Calculated properties

c-Zr₃N₄, nitrogen-site vacancy
functional: hybrid DFT (HSE06)
remark: further charges may be stable
transition level above valence band (+3/+2): 0.65 eV
transition level below conduction band (+3/+2): 0.92 eV
transition level above valence band (+2/+1): 0.88 eV
transition level below conduction band (+2/+1): 0.68 eV
transition level above valence band (+1/0): 1.56 eV
transition level below conduction band (+1/0): 0.00 eV

(121)-oriented ordered Sr₁.₅Ca₀.₅Ge surface (space group Ibam, No. 72), outermost layer Sr, subsurface Sr and SrCa, from the bulk band edges
functional: DFT (r2SCAN)
electron affinity: 1.77 eV

Zr3NiPt2ZnAl2 (space group Amm2), (010) surface, ending in half a plane of Al over Pt
functional: DFT (r2SCAN)
work function: 4.50 eV

wurtzite AlN, manganese incorporated on the aluminum sublattice
functional: hybrid DFT (HSE06)
remark: shallow levels aren't counted
highest stable charge: 2 e
lowest stable charge: -1 e

Si0.933Tc0.067C (space group F-43m), random alloy
functional: DFT (r2SCAN)
mean sizes of spin moments in atomic spheres (Tc): 0.62 μB

CdBeTe₂ (space group I4̄2d, No. 122), iodine incorporated on the tellurium sublattice, in the growth that favours it most
functional: r2SCAN+rVV10 with HSE06 band edges
formation energy with Fermi level in mid gap: 1.01 eV

(001)-oriented α-Cu₂P₂O₇ surface, outermost layer Cu, subsurface 2 O, from the bulk band edges
functional: DFT (r2SCAN)
ionization potential: 7.09 eV

MAB phase Mn2AlB2 (space group Cmmm), (001) surface, ending in half a plane of Mn over AlB2
functional: DFT (r2SCAN)
tensile surface stress averaged over directions: 0.6 N/m